Computed values

1. RbTmSnCl$_6$ (space group #149): r²SCAN+rVV10 volume 32.8 Å³/atom